Compound & Space group & Method & Volume per atom [Å³/atom] \\
\hline
LuAlLa$_{6}$O$_{2}$ & Pmma & r2SCAN & 27 \\